HSE06 on r2SCAN geometries run on amorphous oxide of In and Zn in the atomic ratio 1:5, Zn atom (neighbours O at 1.91, 1.95 and 2.02 Å; nearest metal Zn at 2.66 Å; 2.32 Å from the defect) at an O vacancy (charge +1; the missing O was bonded to 1 In and 3 Zn; nearest metals Zn at 1.3 Å, Zn at 1.7 Å, Zn at 2.3 Å, In at 2.6 Å and Zn at 3.3 Å) (remark: not checked against measurements; a learned potential made the glass; it may ionize in a larger cell; the isotropic part lacks core polarization; this form is never the stable one in HSE06) finished: Fermi contact term a_iso for ⁶⁷Zn = 13.8 MHz, ⁶⁷Zn hyperfine coupling Axx (smallest-magnitude principal value) = 12.1 MHz, intermediate-magnitude principal component of the zinc-67 hyperfine interaction = 13.4 MHz, largest-magnitude principal component of the zinc-67 hyperfine interaction = 15.9 MHz
LAK on r2SCAN geometries run on amorphous mixed oxide of indium, gallium and zinc in the atomic proportions 2:1:3, Zn atom (neighbours O at 1.89, 1.95, 2.05 and 2.13 Å; nearest metal Ga at 2.75 Å; 2.56 Å from the defect) at interstitial H (charge 0; as H on metal; nearest metals Zn at 1.8 Å, Zn at 1.9 Å, Zn at 2.6 Å, Ga at 2.6 Å and Zn at 3.0 Å) (remark: a learned potential made the glass; the structure isn't a minimum in HSE06; the isotropic part lacks core polarization; this form is never the stable one in HSE06) finished: Fermi contact term a_iso for ⁶⁷Zn = -8.9 MHz, ⁶⁷Zn hyperfine coupling Axx (smallest-magnitude principal value) = -8.7 MHz, intermediate-magnitude principal component of the zinc-67 hyperfine interaction = -8.9 MHz, largest-magnitude principal component of the zinc-67 hyperfine interaction = -9.1 MHz
LAK on r2SCAN geometries run on low-density a-InGaZnO4 (ρ = 4.75 g/cm³), Zn atom (neighbours O at 1.92, 1.97, 2.00 and 2.00 Å; nearest metal Zn at 3.17 Å; 3.14 Å from the defect) at an O vacancy holding one H (charge 0; as H on metal; the missing O was bonded to 2 In and 1 Ga; nearest metals Ga at 1.8 Å, In at 2.0 Å, In at 3.0 Å, Zn at 3.1 Å and In at 3.8 Å) (remark: not checked against measurements; a learned potential made the glass; the isotropic part lacks core polarization; this form is never the stable one in HSE06) finished: Fermi contact term a_iso for ⁶⁷Zn = 5.9 MHz, ⁶⁷Zn hyperfine coupling Axx (smallest-magnitude principal value) = 4.6 MHz, intermediate-magnitude principal component of the zinc-67 hyperfine interaction = 5.5 MHz, largest-magnitude principal component of the zinc-67 hyperfine interaction = 7.7 MHz
HSE06 on r2SCAN geometries run on amorphous Ga-Zn oxide (Ga:Zn = 1:2), Zn atom (neighbours O at 1.95, 2.02, 2.03 and 2.06 Å; nearest metal Zn at 3.02 Å; 4.21 Å from the defect) at an O vacancy (charge +1; the missing O was bonded to 1 Ga and 2 Zn; nearest metals Ga at 1.8 Å, Zn at 2.1 Å, Zn at 2.3 Å, Zn at 3.2 Å and Ga at 3.4 Å) (remark: not checked against measurements; a learned potential made the glass; it may ionize in a larger cell; the isotropic part lacks core polarization; this form is never the stable one in HSE06) finished: Fermi contact term a_iso for ⁶⁷Zn = 34.3 MHz, ⁶⁷Zn hyperfine coupling Axx (smallest-magnitude principal value) = 33.4 MHz, intermediate-magnitude principal component of the zinc-67 hyperfine interaction = 33.7 MHz, largest-magnitude principal component of the zinc-67 hyperfine interaction = 35.7 MHz